Computed values

r²SCAN+rVV10 gives HgCdMgS3 (space group P3m1) a calculated smallest direct gap of 1.100 eV.